First-principles data

Q: What does GGA-PBEsol give for the (10-10) face of ZrNbC2 (zirconium niobium carbide) (R-3m, #166) (3.7 Å film)?
A: The mean nearest-neighbor separation is 2.117 Å, the separation of the film's two opposite outermost atomic planes is 2.400 Å and the minimum nearest-neighbour distance is 2.048 Å.

Q: What does revPBE+D3(BJ) give for the (11-20) face of In4GaAs2Sb3 (R3m, #160) (4.5 Å film)?
A: The ionisation energy is 4.94 eV.

Q: What does GGA-PBE give for Zr substituting for Nb in TiNbC (P3m1) (1 in 9)?
A: The unit cell dimension a is 3.097 Å, the c-axis length is 4.961 Å, the average distance from the impurity site to the 3 nearest atoms is 2.263 Å and the relative change in volume per atom is 1.259 %.

Q: What does PBE+D3(BJ) give for As replacing S (AsS) (next to 2 Si) in SnSiS4 (P-4m2, #115) (1 in 16) (remark: doubtful)?
A: The total spin moment ms of the cell is 0.332 Bohr magnetons and the largest local spin magnetic moment μ_spin is 0.116 Bohr magnetons.

Task: estimate the SevenNet-0+D3(BJ) (machine-learned potential) result for a 2D sheet of BiSbTe3 (R3m, #160) (2 layers).
Answer: energy of cleavage 0.44 J/m2

Task: estimate the GGA-PBEsol result for TlGaTi2S6 (thallium gallium titanium sulfide) (Pmm2, #25).
Answer: unit cell dimension a 4.776 Å and b-axis length 9.147 Å

Task: estimate the MACE-MPA-0 (machine-learned potential) result for Ga4AlP5 (R3m).
Answer: formation enthalpy -0.47 eV per atom

As measured, bulk InGaZnO4 (phase not stated) has a band gap of 3.4 eV.
Q: What does HSE06 hybrid DFT give for the (11-20) surface of InGaZnO4 (R3m) (6.6 Å film)?
A: The calculated bandgap is 3.29 eV.

Task: estimate the GGA-PBEsol result for In2Sc2Cd2O7N (Pm, #6) (middle pair).
Answer: calculated largest spacing between adjacent energy levels near the Fermi level 0.300 eV and calculated E_LUMO − E_HOMO 0.300 eV

Task: estimate the HSE06@PBE result for the (001) surface of CsAlBr4 (Pnma) (5.1 Å film).
Answer: calculated bandgap 5.64 eV

Q: What does r2SCAN+D3(BJ) give for TaWS3Se (P3m1, #156)?
A: The unit cell dimension a is 3.279 Å and the c-axis length is 12.43 Å.

Task: estimate the GGA-PBE result for P replacing Se (PSe) (site 1 of 2) in SnPtS2Se2 (P3m1, #156) (1 in 8) (remark: doubtful: the moment doesn't fit the electron count, so bands are partly filled on this k-mesh).
Answer: total spin moment ms of the cell 0.778 Bohr magnetons and largest local spin magnetic moment μ_spin 0.208 Bohr magnetons

Q: What does GGA-PBE give for the (110) surface of ScInN2 (P4/mmm) (6.8 Å film) (remark: doubtful: it includes the strain energy of another functional's geometry)?
A: The γ_surf is 0.88 J/m2.

Task: estimate the DFT-LDA result for InAlO3 (indium aluminum oxide) (R3c, #161).
Answer: formation enthalpy -2.56 eV per atom

Q: What does PET-OMat-S (machine-learned potential) give for the Na-Li-Ga compound NaLiGa8 (C2/m, #12)?
A: The K0 is 39 GPa.

Task: estimate the HSE06@PBE result for the (11-20) face of MgCdS2 (magnesium cadmium sulfide) (P3m1, #156) (8.2 Å film).
Answer: electron affinity 3.56 eV

Q: What does LDA (VWN) give for the Mn-Fe-Co-Ni compound MnFe2CoNi2 (P2/m, #10)?
A: The D(E) averaged from about 0.2 eV below to about 0.2 eV above EF is 0.868 states/eV per atom, the spin polarization near the Fermi level is -43.92 % and the largest local spin magnetic moment μ_spin is 3.025 Bohr magnetons.

Q: What does DFT-LDA give for TiVCo6N2 (titanium vanadium cobalt nitride) (Fm-3m, #225)?
A: The total magnetic moment per atom is 0.63 μB/atom.

Task: estimate the MACE-MPA-0 (machine-learned potential) result for LiFeVO4 (lithium iron vanadium oxide) (Cmcm, #63).
Answer: cell volume per atom 11.8 Å3/atom

Task: estimate the GGA-PBEsol result for a neutral Al vacancy defect (VAl) (site 3 of 3) in InAl3O6 (indium aluminum oxide) (R3, #146) (40-atom cell, from the pure elements).
Answer: formation energy 12.24 eV

Q: What does DFT-LDA give for substitutional Sb (SbSn) (site 1 of 2) in elemental tin (Sn) (P63/mmc, #194) (3.12% Sb)?
A: The D(E) averaged from about 0.4 eV below to about 0.4 eV above EF is 0.131 states/eV per atom.

Task: estimate the GGA-PBE result for the (001) surface of MgTe (Fm-3m) (9.0 Å film).
Answer: electron affinity 4.52 eV

Q: What does PET-OMAD-S (machine-learned potential) give for the (111) face of Cu-Al compound CuAl3 (Pm-3m, #221) (11.2 Å film)?
A: The γ_surf is 0.89 J/m2.

Q: What does DFT-LDA give for F replacing O (FO) (site 2 of 6) in MgZn5O6 (magnesium zinc oxide) (P3m1, #156) (1 in 18) (remark: doubtful: it includes the strain energy of another functional's geometry)?
A: The ΔE_sub is 0.50 eV.